Calculated properties

1. ordered Mg1.5Zn0.5Ni (#227): r2SCAN bulk modulus K 82 GPa
2. ordered Ba1.5Sr0.5Ni (#12): r2SCAN+rVV10 magnetic moment 0.00 μB/atom
3. Bi2NiMnO6 (R3): r2SCAN+U stiffness coefficient c11 244 GPa, stiffness coefficient c12 129 GPa, stiffness coefficient c13 70.5 GPa, stiffness coefficient c33 168 GPa, stiffness coefficient c44 66.9 GPa, stiffness coefficient c14 6.0 GPa
4. ZrCr2Na3S6 (#12): r2SCAN Cr 3d projected DOS at the Fermi level (states/eV per Cr atom) 1.23, Zr 4d projected DOS at the Fermi level (states/eV per Zr atom) 0.59, S 3p projected DOS at the Fermi level (states/eV per S atom) 0.20
5. Gd3Ni6Si2 (Im-3m): r2SCAN ΔH_f -0.58 eV per atom
6. trichloroethane (#62): r2SCAN+rVV10 stiffness coefficient c11 17.6 GPa, stiffness coefficient c12 6.2 GPa, stiffness coefficient c13 3.3 GPa, stiffness coefficient c22 13.9 GPa, stiffness coefficient c23 4.8 GPa, stiffness coefficient c33 19.6 GPa
7. AuRh4La2As3 (#115): r2SCAN real dielectric function ε_1(633 nm) 3.0, dielectric loss factor ε″ at 633 nm wavelength 17
8. ordered Sr0.5Ca0.5Mg3 (#38): r2SCAN EFG V_zz (Sr) 1.32 ×10²¹ V/m², quadrupole asymmetry parameter for strontium 0.84, modulus of the strontium nuclear quadrupole coupling e²Qq/h 9.77 MHz, highest nuclear quadrupole resonance frequency of strontium 1.53 MHz, EFG V_zz (Ca) -0.88 ×10²¹ V/m², quadrupole asymmetry parameter for calcium 0.51
9. Hf5Ge3N (#193): r2SCAN σ_abs/V for a small spherical nanoparticle in water at λ = 400–700 nm 11 μm²/μm³, σ_abs/V for a small spherical nanoparticle in water at λ = 700–1350 nm 5.8 μm²/μm³
10. TiCrGeO6 (#102): r2SCAN + spin-orbit coupling MAE/V 0.10 MJ/m³, MAE 0.055 meV per magnetic atom
11. Bi3Ni (#11): r2SCAN+rVV10 3d-projected electron count per Ni site in the occupied bands 8.9, occupied Ni 3d band center relative to the Fermi level -1.93 eV, 6s-projected electron count per Bi site in the occupied bands 1.9, occupied Bi 6s band center relative to the Fermi level -10.93 eV, 6p-projected electron count per Bi site in the occupied bands 3.1, occupied Bi 6p band center relative to the Fermi level -2.99 eV
12. Pt2Pd2Ni5 (#12): r2SCAN calculated bandgap 0.00 eV
13. In5Zn3 (#65): r2SCAN perceptual lightness L* 96, redness (a*) 0.00, CIE 1976 b* coordinate 0.00, chroma C* 0.00
14. InCu2Mg2 (#12): r2SCAN mean Bader atomic volume of magnesium 6.8 Å^3, mean Bader atomic volume of copper 23.2 Å^3, mean Bader atomic volume of indium 27.9 Å^3
15. PaHI6 (#12): r2SCAN+rVV10 ΔH_f -0.76 eV per atom
16. NaLaOsH6 (F-43m): r2SCAN energy spacing of the two uppermost valence bands 0.00 eV
17. PtTi (#63): r2SCAN total DOS at the Fermi energy calculated with SOC 0.26 per eV per atom, atomisation energy per atom including spin-orbit effects 5.89 eV per atom
18. C2H6N4O4PRb (#43): r2SCAN+rVV10 energy spacing of the two uppermost valence bands 0.00 eV
19. YLaAsTe (#160): r2SCAN+rVV10 Fermi-level density of states 0.41 per eV per atom
20. RhLaN3 (#65): r2SCAN average QTAIM charge of La 1.85 e, average QTAIM charge of Rh 0.55 e, average QTAIM charge of N -0.80 e
21. Rh4La2Ge3As (#115): r2SCAN bare Drude plasma energy 3.75 eV, minimum unscreened ħω_p over polarizations 2.52 eV, ħω of the lowest plasmon 15.33 eV, solar absorptance at zero transmittance 45 %, T_vis of a 10 nm film 33 %, hyperbolic bandwidth 0.00 eV
22. Ga2In4Sr (#65): r2SCAN optical reflectivity R at 450 nm 72 %, optical reflectivity R at 550 nm 74 %, optical reflectivity R at 633 nm 74 %, optical reflectivity R at 650 nm 75 %
23. Ca(OH)2 (C2/c): r2SCAN energy spacing of the two uppermost valence bands 0.05 eV
24. Ti8Nb2Ir (C2/m): r2SCAN total DOS at the Fermi energy calculated with SOC 1.04 per eV per atom, atomisation energy per atom including spin-orbit effects 5.32 eV per atom
25. IrRhV2 (#123): r2SCAN mean atomic volume 13.5 Å³ per atom
26. C5H7CdCl2N3O3 (#2): r2SCAN+rVV10 shifted to the HSE06 gap RI (long-wavelength limit) 1.80, high-frequency dielectric constant 3.23, n at 589 nm 1.87, double refraction at long wavelengths 0.346, birefringence at a wavelength of 589 nm 0.434, V-number 12
27. Zn15Ag2Ba2 (#166): r2SCAN Ba 5d projected DOS at the Fermi level (states/eV per Ba atom) 0.98, Ag 4d projected DOS at the Fermi level (states/eV per Ag atom) 0.042, Zn 3d projected DOS at the Fermi level (states/eV per Zn atom) 0.008
28. GeN2H4F2 (#12): r2SCAN+rVV10 effective mass of electrons 0.42 m₀
29. SnIrRhMg (#216), 119Sn Mössbauer resonance: r2SCAN Sn isomer shift relative to CaSnO3 or SnO2 1.10 mm/s, quadrupolar splitting for Sn 0.00 mm/s
30. BaGa2Al2 (I4/mmm): r2SCAN ΔH_f -0.40 eV per atom
31. Co3Mn5O16 (Cm): HSE06 calculated lowest direct bandgap 2.56 eV
32. Rh9FeTa2 (#123): r2SCAN ρλ product along the least favorable axis 13.7 ×10⁻¹⁶ Ω m², spin polarisation of the current -4 %